Calculated properties

## monoclinic SSeSn [#15], 2D sheet, 1 layer
r2SCAN+D3(BJ) results
hole mass (harmonic mean over directions): 0.652 m_e